DFT results

As$_6$Ba$_2$O$_{11}$ (P1) was studied in r2SCAN, where its effective mass of holes at 13° to the b-axis equals 3.3 m_e, its effective hole mass along a direction tilted 18° from the normal to the b–c plane equals 4.9 m_e and its hole effective mass at 15° from the c* axis equals 19 m_e.